First-principles data

1T-TiSe$_2$, ultrathin sheet, 1L by DFT-LDA -> D(E) averaged from about 0.2 eV below to about 0.2 eV above E$_F$ 0.324 states/eV per atom